Relaxed structures from a DFT study of Al(CH3)2Cl adsorbed on Al-terminated Al3Ta(110) precovered with 7.2 Br per nm²

They can include metastable forms and reference structures, such as a clean host or a free molecule. Learned potentials proposed many of the starting structures, and made any amorphous part.

A slab (Al67Br10C2ClH6Ta18), relaxed in rev-vdW-DF2 with the first 48 atoms held:
104
Lattice="10.8783 0 0 -2.7196 12.8247 0 0 0 27.5" pbc="T T F"
Al 1.36 2.138 6
Al 4.079 2.138 6
Al 6.799 2.138 6
Al 9.518 2.138 6
Al -1.36 6.412 6
Al 1.36 6.412 6
Al 4.079 6.412 6
Al 6.799 6.412 6
Al -1.36 10.687 6
Al 1.36 10.687 6
Al 4.079 10.687 6
Al 6.799 10.687 6
Al 0 0 7.36
Ta 2.72 0 7.36
Al 5.439 0 7.36
Ta 8.159 0 7.36
Ta 0 4.275 7.36
Al 2.72 4.275 7.36
Ta 5.439 4.275 7.36
Al 8.159 4.275 7.36
Al 0 8.55 7.36
Ta 2.72 8.55 7.36
Al 5.439 8.55 7.36
Ta 8.159 8.55 7.36
Al 1.36 2.138 8.72
Al 4.079 2.138 8.72
Al 6.799 2.138 8.72
Al 9.518 2.138 8.72
Al -1.36 6.412 8.72
Al 1.36 6.412 8.72
Al 4.079 6.412 8.72
Al 6.799 6.412 8.72
Al -1.36 10.687 8.72
Al 1.36 10.687 8.72
Al 4.079 10.687 8.72
Al 6.799 10.687 8.72
Ta 0 0 10.079
Al 2.72 0 10.079
Ta 5.439 0 10.079
Al 8.159 0 10.079
Al 0 4.275 10.079
Ta 2.72 4.275 10.079
Al 5.439 4.275 10.079
Ta 8.159 4.275 10.079
Ta 0 8.55 10.079
Al 2.72 8.55 10.079
Ta 5.439 8.55 10.079
Al 8.159 8.55 10.079
Al 1.346 2.142 11.425
Al 4.068 2.16 11.445
Al 6.808 2.156 11.42
Al 1.371 6.389 11.433
Al 4.087 6.407 11.396
Al 9.511 6.417 11.411
Al -1.343 10.689 11.413
Al 6.787 10.695 11.409
Al 9.525 2.145 11.455
Al 6.796 6.434 11.452
Al 1.365 10.651 11.594
Al 4.073 10.663 11.581
Ta -0.01 4.28 12.736
Ta 5.448 4.31 12.724
Ta 2.731 8.435 12.688
Ta 8.158 8.577 12.733
Ta 2.725 0.041 12.782
Ta 8.155 0.041 12.76
Al 5.438 0.012 12.889
Al 5.444 8.56 12.929
Al -0.005 0.046 12.976
Al 2.713 4.303 12.994
Al 8.163 4.29 12.953
Al 0.008 8.545 12.962
Al 1.37 2.169 14.146
Al 6.77 2.19 14.112
Al -1.327 6.413 14.107
Al 4.075 6.418 14.1
Al -1.361 10.705 14.084
Al 6.791 10.712 14.082
Al 4.081 2.197 14.184
Al 1.361 6.431 14.226
Al 9.5 2.166 14.285
Al 6.804 6.423 14.299
Br 2.763 9.82 15.021
Al 1.027 11.852 15.041
Al 4.422 11.905 15.032
Br 0.212 1.611 16.242
Br 7.73 2.652 16.297
Br 8.535 6.215 16.286
Br 5.111 6.904 16.252
Br 3.66 3.168 16.404
Br -0.547 10.549 16.454
Br 6.062 10.788 16.525
Br 1.344 6.46 16.564
Br 2.715 12.671 16.724
Cl 2.618 0.441 18.816
H 1.064 3.677 18.752
Al 3.335 2.477 19.023
H 5.864 1.897 19.085
H 5.612 3.644 19.311
H 2.305 4.825 19.306
C 1.938 3.792 19.41
C 5.213 2.648 19.559
H 1.586 3.668 20.448
H 5.308 2.519 20.65

A slab (Al67Br10C2ClH6Ta18), relaxed in rev-vdW-DF2 with the first 48 atoms held:
104
Lattice="10.8783 0 0 -2.7196 12.8247 0 0 0 27.5" pbc="T T F"
Al 1.36 2.138 6
Al 4.079 2.138 6
Al 6.799 2.138 6
Al 9.518 2.138 6
Al -1.36 6.412 6
Al 1.36 6.412 6
Al 4.079 6.412 6
Al 6.799 6.412 6
Al -1.36 10.687 6
Al 1.36 10.687 6
Al 4.079 10.687 6
Al 6.799 10.687 6
Al 0 0 7.36
Ta 2.72 0 7.36
Al 5.439 0 7.36
Ta 8.159 0 7.36
Ta 0 4.275 7.36
Al 2.72 4.275 7.36
Ta 5.439 4.275 7.36
Al 8.159 4.275 7.36
Al 0 8.55 7.36
Ta 2.72 8.55 7.36
Al 5.439 8.55 7.36
Ta 8.159 8.55 7.36
Al 1.36 2.138 8.72
Al 4.079 2.138 8.72
Al 6.799 2.138 8.72
Al 9.518 2.138 8.72
Al -1.36 6.412 8.72
Al 1.36 6.412 8.72
Al 4.079 6.412 8.72
Al 6.799 6.412 8.72
Al -1.36 10.687 8.72
Al 1.36 10.687 8.72
Al 4.079 10.687 8.72
Al 6.799 10.687 8.72
Ta 0 0 10.079
Al 2.72 0 10.079
Ta 5.439 0 10.079
Al 8.159 0 10.079
Al 0 4.275 10.079
Ta 2.72 4.275 10.079
Al 5.439 4.275 10.079
Ta 8.159 4.275 10.079
Ta 0 8.55 10.079
Al 2.72 8.55 10.079
Ta 5.439 8.55 10.079
Al 8.159 8.55 10.079
Al 6.81 2.15 11.423
Al 9.529 2.14 11.43
Al 4.064 2.152 11.421
Al 1.345 6.387 11.391
Al 4.086 6.411 11.396
Al 6.821 6.451 11.43
Al -1.364 10.695 11.391
Al 6.778 10.695 11.409
Al 1.353 2.132 11.453
Al -1.358 6.437 11.594
Al 1.357 10.653 11.578
Al 4.069 10.655 11.572
Ta 5.446 4.291 12.704
Ta 2.692 8.421 12.707
Ta 2.723 0.032 12.769
Ta 8.154 0.036 12.765
Ta 0.008 4.226 12.806
Ta 8.119 8.637 12.801
Al 0.008 0.022 12.928
Al 5.436 0.025 12.885
Al 8.149 4.278 12.908
Al -0.008 8.609 12.904
Al 5.405 8.562 12.939
Al 2.727 4.249 12.95
Al 4.11 2.195 14.126
Al 6.672 6.335 14.113
Al 1.286 6.429 14.054
Al 4 6.39 14.086
Al -1.347 10.741 14.072
Al 6.77 10.732 14.083
Al 9.505 2.051 14.176
Al 6.781 2.207 14.153
Al 1.396 2.114 14.268
Br 2.749 9.852 15.001
Al 1.023 11.873 15.008
Al 4.409 11.903 15.023
Al -0.934 5.072 15.059
Br 8.621 7.367 15.325
Br -0.139 1.351 16.235
Br 5.227 6.648 16.249
Br 3.109 2.848 16.286
Br 7.266 2.801 16.417
Br -0.598 10.663 16.508
Br 6.006 10.738 16.541
Br 1.488 7.029 16.647
Br 2.66 12.656 16.747
Cl 9.795 4.698 17.29
H -1.568 7.992 18.386
Al 0.244 6.165 18.567
H 1.934 4.275 18.971
C -0.961 7.565 19.199
C 1.408 5.001 19.609
H -0.4 8.394 19.66
H 9.225 7.174 19.962
H 2.172 5.585 20.147
H 0.837 4.436 20.363

A slab (Al67Br10C2ClH6Ta18), relaxed in rev-vdW-DF2 with the first 48 atoms held:
104
Lattice="10.8783 0 0 -2.7196 12.8247 0 0 0 27.5" pbc="T T F"
Al 1.36 2.138 6
Al 4.079 2.138 6
Al 6.799 2.138 6
Al 9.518 2.138 6
Al -1.36 6.412 6
Al 1.36 6.412 6
Al 4.079 6.412 6
Al 6.799 6.412 6
Al -1.36 10.687 6
Al 1.36 10.687 6
Al 4.079 10.687 6
Al 6.799 10.687 6
Al 0 0 7.36
Ta 2.72 0 7.36
Al 5.439 0 7.36
Ta 8.159 0 7.36
Ta 0 4.275 7.36
Al 2.72 4.275 7.36
Ta 5.439 4.275 7.36
Al 8.159 4.275 7.36
Al 0 8.55 7.36
Ta 2.72 8.55 7.36
Al 5.439 8.55 7.36
Ta 8.159 8.55 7.36
Al 1.36 2.138 8.72
Al 4.079 2.138 8.72
Al 6.799 2.138 8.72
Al 9.518 2.138 8.72
Al -1.36 6.412 8.72
Al 1.36 6.412 8.72
Al 4.079 6.412 8.72
Al 6.799 6.412 8.72
Al -1.36 10.687 8.72
Al 1.36 10.687 8.72
Al 4.079 10.687 8.72
Al 6.799 10.687 8.72
Ta 0 0 10.079
Al 2.72 0 10.079
Ta 5.439 0 10.079
Al 8.159 0 10.079
Al 0 4.275 10.079
Ta 2.72 4.275 10.079
Al 5.439 4.275 10.079
Ta 8.159 4.275 10.079
Ta 0 8.55 10.079
Al 2.72 8.55 10.079
Ta 5.439 8.55 10.079
Al 8.159 8.55 10.079
Al 9.527 2.149 11.444
Al 1.35 2.153 11.44
Al 4.069 2.163 11.428
Al 6.805 2.154 11.428
Al -1.356 6.41 11.404
Al 4.072 6.409 11.426
Al 6.797 6.427 11.41
Al -1.346 10.701 11.398
Al 6.781 10.696 11.399
Al 1.363 6.378 11.472
Al 1.368 10.663 11.575
Al 4.076 10.657 11.58
Ta 2.73 0.042 12.743
Ta 8.154 0.041 12.747
Ta 5.44 4.305 12.72
Ta 2.721 8.459 12.716
Ta 8.149 8.61 12.719
Al -0.001 0.003 12.919
Al 5.444 0.017 12.876
Ta -0.015 4.244 12.88
Al 2.717 4.318 12.952
Al 8.151 4.287 12.958
Al -0.011 8.601 12.961
Al 5.435 8.565 12.98
Al 4.103 2.221 14.131
Al 6.765 2.222 14.138
Al 6.745 6.398 14.098
Al 9.418 6.51 14.08
Al -1.354 10.737 14.078
Al 6.789 10.714 14.071
Al 1.412 2.044 14.2
Al 9.456 2.056 14.218
Al 4.077 6.415 14.184
Al 1.366 6.604 14.245
Br 2.759 9.935 14.987
Al 4.443 11.926 15.017
Al 1.005 11.965 15.029
Br 0.257 4.794 15.633
Br 0.001 1.334 16.174
Br 8.05 6.526 16.233
Br 3.219 2.776 16.314
Br 7.688 2.787 16.311
Br 6.031 10.732 16.522
Br -0.652 10.947 16.548
Cl 0.866 7.798 16.577
Br 4.32 6.503 16.698
Br 2.739 12.742 16.722
Al 2.401 7.284 18.16
H 3.344 9.685 18.196
H 1.679 4.819 18.423
C 3.018 8.959 18.957
C 1.859 5.663 19.107
H 2.211 9.433 19.541
H 3.865 8.793 19.642
H 0.929 5.835 19.673
H 2.629 5.344 19.827

A slab (Al67Br10C2ClH6Ta18), relaxed in rev-vdW-DF2 with the first 48 atoms held:
104
Lattice="10.8783 0 0 -2.7196 12.8247 0 0 0 27.5" pbc="T T F"
Al 1.36 2.138 6
Al 4.079 2.138 6
Al 6.799 2.138 6
Al 9.518 2.138 6
Al -1.36 6.412 6
Al 1.36 6.412 6
Al 4.079 6.412 6
Al 6.799 6.412 6
Al -1.36 10.687 6
Al 1.36 10.687 6
Al 4.079 10.687 6
Al 6.799 10.687 6
Al 0 0 7.36
Ta 2.72 0 7.36
Al 5.439 0 7.36
Ta 8.159 0 7.36
Ta 0 4.275 7.36
Al 2.72 4.275 7.36
Ta 5.439 4.275 7.36
Al 8.159 4.275 7.36
Al 0 8.55 7.36
Ta 2.72 8.55 7.36
Al 5.439 8.55 7.36
Ta 8.159 8.55 7.36
Al 1.36 2.138 8.72
Al 4.079 2.138 8.72
Al 6.799 2.138 8.72
Al 9.518 2.138 8.72
Al -1.36 6.412 8.72
Al 1.36 6.412 8.72
Al 4.079 6.412 8.72
Al 6.799 6.412 8.72
Al -1.36 10.687 8.72
Al 1.36 10.687 8.72
Al 4.079 10.687 8.72
Al 6.799 10.687 8.72
Ta 0 0 10.079
Al 2.72 0 10.079
Ta 5.439 0 10.079
Al 8.159 0 10.079
Al 0 4.275 10.079
Ta 2.72 4.275 10.079
Al 5.439 4.275 10.079
Ta 8.159 4.275 10.079
Ta 0 8.55 10.079
Al 2.72 8.55 10.079
Ta 5.439 8.55 10.079
Al 8.159 8.55 10.079
Al 1.36 2.144 11.439
Al 9.547 2.14 11.421
Al 4.085 2.16 11.423
Al 6.822 2.165 11.431
Al 1.335 6.38 11.411
Al 4.066 6.401 11.401
Al 6.805 6.444 11.406
Al -1.347 10.702 11.406
Al 6.785 10.706 11.404
Al -1.356 6.406 11.599
Al 1.358 10.665 11.568
Al 4.079 10.651 11.586
Ta 2.731 0.055 12.746
Ta 5.471 4.318 12.728
Ta 2.709 8.446 12.698
Ta 8.156 0.04 12.763
Ta 0.031 4.196 12.784
Ta 8.15 8.626 12.795
Al 5.447 0.023 12.878
Al 0.002 0.052 12.929
Al 2.738 4.264 12.936
Al 8.179 4.259 12.904
Al 0.019 8.584 12.9
Al 5.421 8.594 12.968
Al 4.126 2.232 14.144
Al 6.79 2.205 14.15
Al 4.137 6.413 14.098
Al 6.818 6.407 14.092
Al 1.429 6.451 14.074
Al 6.796 10.74 14.079
Al -1.344 10.811 14.086
Al 1.4 2.112 14.232
Al 9.483 2.087 14.196
Al 9.211 7.585 14.932
Br 2.683 9.868 15.024
Al 4.418 11.878 15.008
Al 1.037 12.034 15.029
Br -0.5 5.318 15.304
Br -0.051 1.5 16.24
Br 2.81 6.276 16.245
Br 7.584 2.848 16.336
Br 3.273 2.668 16.363
Br 6.035 10.696 16.519
Br -0.639 11.205 16.591
Br 6.476 6.438 16.739
Br 2.796 12.708 16.74
Cl -1.196 8.022 17.116
H 9.457 4.62 18.146
Al 8.151 6.833 18.494
C 9.046 5.177 19
H 7.07 9.084 19.115
H 8.348 4.503 19.523
H -1.001 5.392 19.691
C 7.443 8.213 19.676
H 6.609 7.825 20.281
H 8.217 8.569 20.374

A slab (Al67Br10C2ClH6Ta18), relaxed in rev-vdW-DF2 with the first 48 atoms held:
104
Lattice="10.8783 0 0 -2.7196 12.8247 0 0 0 27.5" pbc="T T F"
Al 1.36 2.138 6
Al 4.079 2.138 6
Al 6.799 2.138 6
Al 9.518 2.138 6
Al -1.36 6.412 6
Al 1.36 6.412 6
Al 4.079 6.412 6
Al 6.799 6.412 6
Al -1.36 10.687 6
Al 1.36 10.687 6
Al 4.079 10.687 6
Al 6.799 10.687 6
Al 0 0 7.36
Ta 2.72 0 7.36
Al 5.439 0 7.36
Ta 8.159 0 7.36
Ta 0 4.275 7.36
Al 2.72 4.275 7.36
Ta 5.439 4.275 7.36
Al 8.159 4.275 7.36
Al 0 8.55 7.36
Ta 2.72 8.55 7.36
Al 5.439 8.55 7.36
Ta 8.159 8.55 7.36
Al 1.36 2.138 8.72
Al 4.079 2.138 8.72
Al 6.799 2.138 8.72
Al 9.518 2.138 8.72
Al -1.36 6.412 8.72
Al 1.36 6.412 8.72
Al 4.079 6.412 8.72
Al 6.799 6.412 8.72
Al -1.36 10.687 8.72
Al 1.36 10.687 8.72
Al 4.079 10.687 8.72
Al 6.799 10.687 8.72
Ta 0 0 10.079
Al 2.72 0 10.079
Ta 5.439 0 10.079
Al 8.159 0 10.079
Al 0 4.275 10.079
Ta 2.72 4.275 10.079
Al 5.439 4.275 10.079
Ta 8.159 4.275 10.079
Ta 0 8.55 10.079
Al 2.72 8.55 10.079
Ta 5.439 8.55 10.079
Al 8.159 8.55 10.079
Al 4.065 2.162 11.43
Al 6.809 2.157 11.425
Al 1.363 6.391 11.429
Al 4.086 6.405 11.395
Al 9.515 6.417 11.417
Al -1.343 10.691 11.409
Al 6.787 10.696 11.407
Al 1.349 2.147 11.468
Al 9.531 2.143 11.464
Al 6.798 6.434 11.45
Al 1.365 10.648 11.591
Al 4.075 10.657 11.584
Ta 5.447 4.308 12.719
Ta 2.73 8.431 12.692
Ta 8.159 8.581 12.738
Ta 2.728 0.04 12.763
Ta 8.154 0.04 12.755
Ta -0.006 4.274 12.757
Al 8.16 4.292 12.944
Al 5.444 8.557 12.941
Al 2.72 12.82 12.875
Al 0.001 0.046 12.974
Al 2.715 4.31 12.968
Al 0.006 8.55 12.967
Al 4.107 2.187 14.127
Al 6.773 2.185 14.121
Al -1.324 6.4 14.109
Al 4.071 6.411 14.099
Al -1.357 10.715 14.081
Al 6.791 10.718 14.079
Al 1.35 6.41 14.204
Al 1.388 2.178 14.29
Al 9.498 2.176 14.293
Al 6.792 6.412 14.295
Br 2.747 9.852 15.016
Al 1.018 11.883 15.018
Al 4.42 11.901 15.018
Br 0.028 1.226 16.175
Br 3.126 2.906 16.25
Br 7.737 2.721 16.284
Br 8.487 6.275 16.273
Br 5.045 6.799 16.284
Br -0.557 10.658 16.503
Br 6.016 10.734 16.517
Br 1.301 6.891 16.581
Br 2.695 12.737 16.711
Cl -0.253 3.974 18.471
H 3.261 4.748 18.737
Al 0.884 5.727 19.009
H -1.103 7.376 19.113
C 2.761 5.404 19.465
H 3.334 6.343 19.521
C -0.181 7.223 19.694
H 0.385 8.168 19.686
H 2.838 4.914 20.451
H -0.482 7.032 20.738

A slab (Al66Br10Ta18), relaxed in rev-vdW-DF2 with the first 48 atoms held:
94
Lattice="10.8783 0 0 -2.7196 12.8247 0 0 0 27.5" pbc="T T F"
Al 1.36 2.138 6
Al 4.079 2.138 6
Al 6.799 2.138 6
Al 9.518 2.138 6
Al -1.36 6.412 6
Al 1.36 6.412 6
Al 4.079 6.412 6
Al 6.799 6.412 6
Al -1.36 10.687 6
Al 1.36 10.687 6
Al 4.079 10.687 6
Al 6.799 10.687 6
Al 0 0 7.36
Ta 2.72 0 7.36
Al 5.439 0 7.36
Ta 8.159 0 7.36
Ta 0 4.275 7.36
Al 2.72 4.275 7.36
Ta 5.439 4.275 7.36
Al 8.159 4.275 7.36
Al 0 8.55 7.36
Ta 2.72 8.55 7.36
Al 5.439 8.55 7.36
Ta 8.159 8.55 7.36
Al 1.36 2.138 8.72
Al 4.079 2.138 8.72
Al 6.799 2.138 8.72
Al 9.518 2.138 8.72
Al -1.36 6.412 8.72
Al 1.36 6.412 8.72
Al 4.079 6.412 8.72
Al 6.799 6.412 8.72
Al -1.36 10.687 8.72
Al 1.36 10.687 8.72
Al 4.079 10.687 8.72
Al 6.799 10.687 8.72
Ta 0 0 10.079
Al 2.72 0 10.079
Ta 5.439 0 10.079
Al 8.159 0 10.079
Al 0 4.275 10.079
Ta 2.72 4.275 10.079
Al 5.439 4.275 10.079
Ta 8.159 4.275 10.079
Ta 0 8.55 10.079
Al 2.72 8.55 10.079
Ta 5.439 8.55 10.079
Al 8.159 8.55 10.079
Al 6.805 2.146 11.395
Al 9.531 2.138 11.428
Al 4.074 2.151 11.434
Al 1.343 6.388 11.397
Al 4.086 6.41 11.405
Al -1.365 10.7 11.39
Al 6.774 10.697 11.404
Al 1.36 2.135 11.451
Al 6.82 6.458 11.453
Al -1.359 6.44 11.596
Al 4.064 10.645 11.572
Al 1.354 10.651 11.579
Ta 5.471 4.294 12.738
Ta 2.684 8.42 12.721
Ta 2.728 0.04 12.771
Ta 8.143 0.019 12.766
Ta 0.008 4.219 12.783
Ta 8.116 8.658 12.789
Al 0.004 0.037 12.924
Al 5.435 0.005 12.862
Al 8.182 4.303 12.94
Al -0.015 8.591 12.907
Al 5.401 8.551 12.94
Al 2.728 4.255 12.951
Al 6.802 2.179 14.02
Al 9.497 2.092 14.149
Al 1.265 6.396 14.061
Al 3.987 6.404 14.113
Al 6.781 10.734 14.078
Al -1.332 10.752 14.064
Al 4.135 2.187 14.151
Al 6.653 6.324 14.179
Al 1.387 2.125 14.264
Al 4.389 11.837 15.003
Al 1.029 11.91 15.012
Br 2.709 9.823 15.068
Al -0.824 4.92 15.193
Br 8.518 7.436 15.266
Br -0.163 1.316 16.21
Br 3.072 2.833 16.282
Br 5.104 6.666 16.301
Br -0.568 10.706 16.517
Br 6.001 10.696 16.521
Br 0.84 6.257 16.556
Br 2.768 12.788 16.707
Br 8.534 4.194 16.823
